First-principles data

Crystal  Symmetry  System  Method  Remark  Result
aqueous conversion of [Hg(C2H5NO2)(OH)(H2O)]⁺ (seesaw, singlet, ligand bound by 1 amine N and 1 carboxyl O, protonated at carboxyl O) to [Hg(C2H5NO2)(OH)(H2O)2]⁺ (seesaw, singlet, ligand bound by 1 carboxyl O, protonated at amine N)  -  balanced by liquid water; ligand, in any protonation state: glycinate  ωB97M-V/SMD//B3LYP-D4 with 12 explicit outer waters and a learned potential's vibrations  not checked against measurements; unsure by about 10 kJ/mol  standard Gibbs energy change at 25 °C 22.0 kJ/mol
non-crystalline In–Ga–Zn oxide with [In]:[Ga]:[Zn] = 5:1:6  -  O atom (bonded to 2 In, 1 Ga and 1 Zn; 3.50 Å from the defect) at an O vacancy (charge +2; the missing O was bonded to 2 In and 2 Zn; nearest metals Zn at 2.3 Å, In at 2.4 Å, Zn at 2.5 Å, In at 2.6 Å and Zn at 3.0 Å)  HSE06 on r2SCAN geometries  such values missed their lab check; a learned potential made the glass  ¹⁷O quadrupole coupling constant (C_Q) 2.31 MHz
bare Mo(110) slab  -  reaction MoOCl4 → MoOCl3* + Cl* at a full inhibitor layer of bis(dimethylamino)dimethylsilane (bound by SiMe2(NMe2)2 → SiC6H17N2* + ½ H2; 2.0 per nm²), less one molecule per cell,, 10 Pa gas pressure, 1.54 nm² cell  transition-state theory on r2SCAN+rVV10  not checked against measurements; other bonds change too; with estimated vibrations  log10(r_net / s⁻¹) per site at 250 °C, competing reactions neglected 4.2; log10(r_net / s⁻¹) per site at 400 °C, competing reactions neglected 4.1; log10(r_net / s⁻¹) per site at 550 °C, competing reactions neglected 4.1
clean TiN(100) surface  -  (cyclopentadienyl)trimethoxohafnium adsorbed, supercell area of 1.16 nm²  transition-state theory on rev-vdW-DF2//r2SCAN+rVV10  not checked against measurements; crowded by its periodic images  Ea(molecular desorption, 250 °C) in the Arrhenius rate law 2.79 eV; base-10 logarithm of the rate constant for desorption of the intact molecule in s⁻¹ at 150 °C -10.4; base-10 logarithm of the rate constant for desorption of the intact molecule in s⁻¹ at 250 °C -4.0; base-10 logarithm of the rate constant for desorption of the intact molecule in s⁻¹ at 350 °C 0.3; base-10 logarithm of the rate constant for desorption of the intact molecule in s⁻¹ at 450 °C 3.4
gaseous ReO3Cl  -  name: chlorotrioxorhenium  binary-encounter-Bethe (BEB) theory on Hartree-Fock orbitals with an ωB97M-V threshold  not checked against measurements; Hartree-Fock's electronic state may differ from DFT's  kiz (Maxwellian, Te = 2 eV) 6.5e-17 m³/s; kiz (Maxwellian, Te = 3 eV) 8.2e-16 m³/s; kiz (Maxwellian, Te = 5 eV) 7.5e-15 m³/s; kiz (Maxwellian, Te = 10 eV) 5.1e-14 m³/s
HF adsorbed on Ir(211) precovered with 12.8 F per nm²  -  1.09 nm² cell  optB88-vdW//rev-vdW-DF2  the same calculation in rev-vdW-DF2 missed its lab check on clean surfaces; the layer rearranges into a higher form than its reference, and a lower one may exist; an adsorbed state may be short-lived  ΔE_ads (negative for stable adsorption) -0.33 eV
C at the Σ5 (310)[001] symmetric tilt grain boundary in fcc Rh  -  interstitial solute, areal density 1.09 nm⁻²  r2SCAN + Landauer transport  this method missed its lab check on pure metals' clean boundaries; may not be converged  solute-induced increase in specific grain boundary resistance 0.002 fΩ m²; specific resistance 0.526 fΩ m²; ⟨R⟩, average electron reflection probability 55.4 %; specific Landauer conductance (per unit area) 1.054 ×10¹⁵ S/m²
gas-phase reaction WCl5 + SiF(OSiH3)3 → WCl4F + SiCl(OSiH3)3  -  second reactant: a molecular model of a fluoride; surface modeled: silica  ωB97X-D3(BJ)  -  entropy of activation at 298 K and 1 bar (doublet pathway, from separated reactants) -201.7 J/(mol K); ZPE correction to the doublet barrier height measured from the isolated reactants 2.4 kJ/mol
Pd2Si  P-62m  silicon atoms randomly occupying palladium lattice sites, c = 12.2/100 per lattice site, or 18% relative to Pd sites only  DFT (PBEsol)  the lattice partly rebuilt itself on relaxing; a cell changed shape, which a film might not allow  typical nearest-neighbor distance d(Si–Si) 2.48 Å; typical separation of Si from its nearest Pd neighbour 2.41 Å; typical nearest-neighbor distance d(Pd–Pd) 2.79 Å
gas-phase reaction SiF4 + H2O → SiF3(OH) + HF  -  -  transition-state theory on r2SCAN-D4//PBE0-D3(BJ)  not checked against measurements; the barrier from the reactants' complex may be much higher  log10 of the pseudo-first-order rate coefficient (s⁻¹) at 200 °C under 100 Pa of the co-reactant -6.3; log10 of the pseudo-first-order rate coefficient (s⁻¹) at 300 °C under 100 Pa of the co-reactant -4.6; log10 of the pseudo-first-order rate coefficient (s⁻¹) at 400 °C under 100 Pa of the co-reactant -3.4
amorphous In-Zn mixed oxide with a molar In-to-Zn ratio of 1:5  -  O atom (bonded to 1 In and 3 Zn at 1.97 to 2.15 Å), pristine, quenched model 1  LAK on r2SCAN geometries  such values missed their lab check; a learned potential made the glass  ¹⁷O quadrupole coupling constant (C_Q) 2.18 MHz
polar o-Hf0.5Zr0.5O2 with 6.25% of the cations replaced by Sc and 1.56% of the O sites left vacant as compensation  -  (111) film, equibiaxial strain -2%, one SQS realization, cell contents Hf15Zr15Sc2O63  DFT-LDA  not checked against measurements  average clamped static dielectric constant 21.8; out-of-plane static dielectric constant at fixed strain 22.4; ε∞ (mean) 5.29; static dielectric tensor component ε11 at fixed strain, with 1 along the long axis a 19.0; low-frequency dielectric constant along [010], clamped cell 22.9; static relative permittivity εr along the polar c-axis at constant strain 23.6
amorphous HfO2 surface bearing 6.7 OH groups per nm²  -  (cyclopentadienyl)tris(dimethylamido)hafnium adsorbed on a full inhibitor layer of methanesulfonic acid (bound by MeSO3H + OH* → CH3SO3* + H2O; 4.2 per nm²), less one molecule per cell,, supercell area of 1.19 nm²  r2SCAN+rVV10  one patch of a glass that a learned potential made; the reference layer relaxed to a lower form  shortest distance from the molecule's N to an inhibitor's H 2.31 Å; z(Hf, precursor) − z(top heavy atom, undisturbed layer) 1.6 Å; Q_Bader(adsorbate) 0.03 e
ZB InAs  -  Nb substitutional on In  DD-RSH-CAM  this method missed its lab check  lowest value of q among the stable charge states 0.00 e
β-Si3N4  P63/m  Hf on Si's site next to Mg on Si's site, charge 0, C1 symmetry, local vibrational mode: the 2nd highest of 4, mostly of atoms other than the defect's Mg  r2SCAN meta-GGA  may lie within the host's longitudinal optical band  isotopic shift in harmonic frequency on replacing ¹⁴N with ¹⁵N at a site 1.92 Å from the defect's Mg -17.5 cm-1
gas-phase dissociative ionization e⁻ + MoCpMe(CO) → MoMe(CO) + Cp⁺ + 2 e⁻  -  -  PBE0-D3(BJ)//ωB97X-D3(BJ)  not checked against measurements; a ground state's spin is unsure  thermochemical threshold Eth(0 K) 12.07 eV